- Pd5Ag (010) surface in #65, 11.7 Å thick layer: PET-OMat-S (machine-learned potential) surface energy 1.5 J/m²
- AgRh5Co6Al4 in Cm: HSEsol (remark: doubtful: it includes the strain energy of another functional's geometry) energy of mixing from Rh3Co3Al2 and Ag3Co3Al2 in the Pm structure 28.20 meV/atom